DFT results

formula  case  method  remark  O 1s core-level binding energy (CLBE, from the surface's pre-adsorption vacuum level, aligned to one measured peak) [eV]  ΔE_B(O 1s) relative to the substrate line [eV]  initial-state component of the O 1s binding energy shift with respect to the substrate line [eV]  final-state term of ΔE_B(O 1s) relative to the substrate peak [eV]
α-cristobalite SiO2(101) with 4.9 Q³ silanols/nm²  surface O atom (bonded to H and Si, and to Hf of the adsorbate; level with the adsorbate-free surface's top heavy atom) beside the adsorbed product of the step Hf-O-H* + Ti(OMe)4 → Hf-O-Ti(OMe)3* + MeOH (earlier: HfCl4 binds at O-H and loses Cl as HCl, then H2O replaces the grafted group's Cl with OH, releasing HCl (three times)), adsorbed at an areal density of 0.61/nm²  r2SCAN ΔSCF on r2SCAN+rVV10 geometries  its lab check passed, but had no case like this; the product may have lower forms  539.40  1.43  1.22  0.21